DFT results

With rVV10, we obtain for C4H6N2S2Sn (Pmmn, No. 59) (2 GPa) an electron effective mass m* of 1.02 m_0.
Calculations on Na2UF6 (Immm, No. 71) with GGA-PBEsol yield a modulus of rigidity (Hill average) of 22.27 GPa, an E_VRH of 57.66 GPa, a ν_H of 0.295, a polycrystalline longitudinal elastic wave velocity v_l of 3.812 km/s, a polycrystalline transverse sound velocity of 2.057 km/s and a θ_D from elastic constants of 283.9 K.